Simulation summary

N on Si's site near the interface of SiO2 on Si0.75Ge0.25(001) strained to Si, within Si₀.₇₅Ge₀.₂₅, 2.4 Å from interface no. 1
functional: DFT-HSE06
remark: one site in one model; one charge is only metastable; includes a wider rearrangement of the stack; this method missed its lab check
(+1/0) charge transition level above the VBM of Si₀.₇₅Ge₀.₂₅: -0.05 eV

vacancy on the Si site near the interface of HfO₂/SiO₂ on Si₀.₇₅Ge₀.₂₅(001) pseudomorphic to Si, d = 1.6 Å from interface 4 into Si₀.₇₅Ge₀.₂₅, bottom (001) face of Si₀.₇₅Ge₀.₂₅ facing SiO₂, 4-fold Si coordination
functional: DFT-HSE06
remark: one site in one model; one charge is only metastable; includes a wider rearrangement of the stack; this method missed its lab check
(-1/-2) charge transition level above the VBM of Si₀.₇₅Ge₀.₂₅: 0.93 eV
depth of the (-1/-2) level below the Si₀.₇₅Ge₀.₂₅ conduction band minimum: -0.02 eV
-1/-2 CTL referenced to the VBM of amorphous HfO₂: 4.43 eV
CTL (-1/-2) depth below the a-HfO₂ CBM: 1.13 eV
-1/-2 CTL referenced to the VBM of amorphous SiO₂: 5.00 eV
CTL (-1/-2) depth below the a-SiO₂ CBM: 2.48 eV

Ti on Si's site near the interface of pseudomorphic Si0.75Ge0.25 on Si(001), 2.1 Å into the Si0.75Ge0.25 from interface 1, at a site bonded to 4 Si
functional: TASK
remark: one site in one model
(0/-1) charge transition level above the VBM of Si₀.₇₅Ge₀.₂₅: 0.62 eV